Calculated properties

When a (100) slab of Tl2MgCl4 in C2/m, #12 (11.6 Å thick film) is calculated with PBEsol, the theoretical electronic band gap is 3.19 eV.
We ran rVV10 on an ultrathin sheet of Sn2ZrS6 in P-31m, #162 (thickness of 3 layers) (remark: doubtful: the cells may differ in a second way, such as a distortion that only some of them made, so their differences needn't come from the stated change) and found that its ionization energy is 6.59 eV.
We ran PET-OMat-S (machine-learned potential) on lithium substituting for copper (Li_Cu) (site 3 of 3) in AlCu4Sr2Ge3 in C222, #21 (substitution level 1/12) and found that its ΔE_sub is 0.26 eV.
We ran SG4 on the (100) surface of Mg2Cd3S3Se2 in Imm2 (4.2 Å film) and found that its electron affinity (EA) is 3.41 eV.
We ran HSE06 on a sheet of SnGeTe2 in Pmc21 (1 layer) and found that its theoretical electronic band gap is 1.18 eV.
When Yb4Bi3 in I-43d is calculated with r2SCAN, the density of states within about 0.4 eV of the Fermi energy is 8.801 states/eV per atom.
When Sn3GaMg4Ba2 in P-4m2, #115 is calculated with HSE06, the density of states within about 0.4 eV of the Fermi energy is 0.309 states/eV per atom.
We ran r2SCAN on ordered HfSi0.5Ge0.5 in P4/mmm, #123 and found that its calculated density is 9.792 g/cm3, its ⟨dNN⟩ is 2.687 Å, its mean bond length at the Si site for 6-fold coordination is 2.687 Å and its mean bond length at the Ge site for 6-fold coordination is 2.687 Å.
When Pt3Te2 in R32, #155 is calculated with HSE06 (remark: doubtful: it includes the strain energy of another functional's geometry), the ΔHf is -0.40 eV/atom.
We ran HISS on a (001) slab of ordered PbS0.5Te0.5 in C2/m, #12 (14.3 Å thick film) and found that its theoretical minimum vertical band gap is 1.080 eV.
When IrHf6Sb2 in P31m, #157 is calculated with r2SCAN, the a-axis lattice constant is 7.784 Å and the c is 3.614 Å.
When a (100) slab of CdPb5S6 in C2/m, #12 (10.1 Å thick film) is calculated with SCAN, the theoretical minimum vertical band gap is 1.242 eV.